DFT results

At the HSE06 at r²SCAN's lattice level, Mg on Si's site next to interstitial C in 4H-SiC (P63mc) (4H polytype, charge -2, Cs symmetry, local vibrational mode: the 2nd highest of 3, mainly a stretch of Si-C) (remark: may lie within the host's longitudinal optical band) shows a harm. freq. of 980 cm^-1. At the GGA-PBEsol level, wurtzite AlN co-doped with Zn (16.7% of cation sites) and Hf (16.7% of cation sites) (single-domain (0001) epitaxial film, -3% biaxial strain, alloy modeled by one Al32Zn8Hf8N48 SQS) (remark: the same calculation in r2SCAN+rVV10 missed its lab check) shows a d33,eff of a clamped film along the film normal of 4.61 pm/V. According to ωB97X-D3(BJ), gaseous Ca(allyl)2⁺ (doublet, cation of: bis(allyl)calcium) has a Ca partial atomic charge (Hirshfeld) of 0.83 e, a least positive Hirshfeld charge on one allyl ligand of -0.18 e, a most positive Hirshfeld charge on one allyl ligand of 0.35 e, a Hirshfeld atomic spin population of calcium of 0.07, a lowest Hirshfeld spin population on one allyl ligand of 0.00 and a highest Hirshfeld spin population on one allyl ligand of 0.92. At the harmonic transition-state theory on optB88-vdW//rev-vdW-DF2 level, Ta(C2H5)I4* + H* → TaI4* + C2H6* on Al-terminated Al3Ta(110) (remark: the same calculation in rev-vdW-DF2 missed its lab check on barriers) shows a log10 k_fwd (s⁻¹ per site, unit coverages) at 200 °C of 4.7, a log10 k_fwd (s⁻¹ per site, unit coverages) at 300 °C of 6.1, a log10 k_fwd (s⁻¹ per site, unit coverages) at 400 °C of 7.1 and a 300 °C reverse rate constant per site at unit coverages, log10(k/s⁻¹) of -9.1. According to r²SCAN + Boltzmann transport with a constant mean free path, ZnPt5P (P4/mmm) (r2SCAN-relaxed structure) (remark: this method missed its lab check) has an initial slope dρ_H/dB of the ordinary Hall resistivity for B ∥ a at 295 K (negative if electron-like) of 5.34 ×10⁻¹⁰ m³/C, an ordinary weak-field Hall coefficient at 295 K with the field along the c axis (negative for electron-like carriers) of 1.85 ×10⁻¹⁰ m³/C and a directional mean of the ordinary Hall coefficient for ωcτ ≪ 1 at 295 K (RH < 0 for electrons) of 4.18 ×10⁻¹⁰ m³/C. At the r²SCAN-D4//PBE0-D3(BJ) level, the gas-phase reaction TaMe5 + NH3 → TaMe4(NH2) + CH4 (remark: not checked against measurements; the barrier from the reactants' complex may be much higher) shows a HTS − ΣH(separated reactants) at 298 K, one step of 26.9 kJ/mol. At the r²SCAN level, an interstitial O2 molecule in a-InGaO with In:Ga = 1:2 (total charge 0, triplet O2 configuration, both O atoms without bonds to metal atoms) (remark: a learned potential made the glass) shows a bond distance R_O–O of 1.210 Å, a highest harmonic LVM wavenumber of the defect in a rigid host of 1530 cm^-1 and a Bader charge averaged over those O atoms of -0.07 e. At the DD-PBE0 on HSE06 geometries level, a Zn antisite on the In site in InGaZnO4 (indium gallium zinc oxide) (P2/m) (Ga and Zn ordered in rows, charge 0, spin 1/2, on the In site with 6 O at a mean 2.19 Å, about C2h symmetry, nucleus: Zn with 6 O at 2.04 to 2.29 Å, part of the defect, 2.04 Å from the atom with the most spin) shows a zinc-67 nuclear quadrupole coupling constant (NQCC) of 9.17 MHz and a net spin within the atom's Voronoi cell of 0.095 electrons. According to r²SCAN, a Ga atom (neighbours O at 1.83, 1.91 and 1.93 Å; nearest metal Ga at 3.02 Å; 2.03 Å from the defect) with the most spin in its sphere at an O vacancy holding one H (charge 0; as H on metal; the missing O was bonded to 1 Ga and 3 Zn; nearest metals Ga at 2.0 Å, Zn at 2.0 Å, Zn at 2.3 Å, Zn at 2.6 Å and Ga at 3.5 Å) in a-Ga-Zn-O (cation ratio Ga:Zn = 1:2) (remark: not checked against measurements; a learned potential made the glass; this method's Ga and In couplings were 30 to 70% too small in two measured radicals; the isotropic part lacks core polarization; this form is never the stable one in HSE06) has an isotropic component of the ⁶⁹Ga hyperfine coupling tensor of 3141 MHz, a ⁶⁹Ga hyperfine tensor principal component with the smallest absolute value of 3070 MHz, an intermediate-magnitude principal component of the gallium-69 hyperfine interaction of 3071 MHz and a largest-magnitude ⁶⁹Ga A-tensor principal component of 3281 MHz. According to HSE06 on r²SCAN geometries, an O atom (bonded to 2 In and 1 Ga; 3.20 Å from the defect) at an O vacancy (charge +2; the missing O was bonded to 2 In and 1 Ga; nearest metals In at 2.3 Å, Ga at 2.4 Å, In at 2.4 Å, In at 2.7 Å and Ga at 3.5 Å) in amorphous In-Ga-Zn oxide (In:Ga:Zn = 2:1:1) (remark: such values missed their lab check; a learned potential made the glass; includes a lasting rearrangement of the glass) has a ¹⁷O QCC (C_Q) of 6.34 MHz. At the r²SCAN+rVV10 level, wurtzite AlN with Lu on 16.7% of the cation sites ((0001) film at +3% biaxial strain, one quasi-random Al40Lu8N48 cell) shows a mass density of 4.697 g/cm^3, an effective polar phonon frequency (⊥ c) of 581 cm^-1 and an effective polar phonon frequency along c of 500 cm^-1. According to harmonic transition-state theory on r²SCAN+rVV10//rev-vdW-DF2, *SiHF3 → *SiF3 + *H on Mo3Si(110) (Si-terminated) (remark: the same calculation in rev-vdW-DF2 missed its lab check on barriers) has a log10 of the forward rate coefficient in s⁻¹ at 200 °C of 12.3, a log10 of the forward rate coefficient in s⁻¹ at 300 °C of 12.6, a log10 of the forward rate coefficient in s⁻¹ at 400 °C of 12.8, a 300 °C reverse rate constant per site at unit coverages, log10(k/s⁻¹) of 13.1 and a log10 of the reactive sticking coefficient at 300 °C of 0.0.